We ran dielectric-dependent r2SCAN hybrid on r2SCAN geometries on substitutional C on the As site at the Ga-core 90° Shockley partial in cubic gallium arsenide (GaAs) (F4̄3m, cubic) (Burgers vector 1/6⟨112⟩, line along ⟨110⟩, glide plane (111), core structure: glide set, with the double-period reconstruction, one defect per 16.0 Å of line) (remark: the same calculation in r2SCAN missed its lab check in Si; the core shifts or is rebuilt, so it depends on the defects' spacing; includes the potential of a charged line, which depends on the cell) and found that its binding energy to the dislocation (positive if they attract, Fermi level at mid-gap, charge +1 at the core and -1 in the bulk) is 0.33 eV.
When In on Si's site at the Frank partial of interstitial type in Si (Fd-3m) (Burgers vector 1/3⟨111⟩, line along ⟨110⟩, fault plane (111), core structure: 5/7 ring, with every atom fourfold, one defect per 15.4 Å of line) is calculated with dielectric-dependent r2SCAN hybrid on r2SCAN geometries (remark: the same calculation in r2SCAN missed its lab check), the binding energy to the dislocation (positive if they attract, charge -1) is 1.02 eV.
We ran r²SCAN on F interstitial at the 90° Shockley partial dislocation in cubic Ge (Fd3̄m, cubic) (Burgers vector 1/6⟨112⟩, line along ⟨110⟩, glide plane (111), core structure: glide set, with the double-period reconstruction, one defect per 16.1 Å of line) (remark: this method missed its lab check in Si) and found that its binding energy to the dislocation (positive if they attract, Fermi level 0.02 eV above the valence band) is 0.64 eV and its binding energy to the dislocation (positive if they attract, Fermi level 0.24 eV above the valence band) is 0.64 eV.
We ran HSE06 on r2SCAN geometries on Mo substituting for Si at the 90° Si-core basal Shockley partial in hexagonal SiC (P6₃mc, hexagonal) (4H polytype, Burgers vector 1/3⟨1-100⟩, line along ⟨11-20⟩, glide plane (0001), core structure: glide set, with the double-period reconstruction, one defect per 12.3 Å of line) (remark: the same calculation in r2SCAN missed its lab check in Si) and found that its binding energy to the dislocation (positive if they attract, charge 0) is 1.09 eV and its binding energy to the dislocation (positive if they attract, charge +1) is 1.20 eV.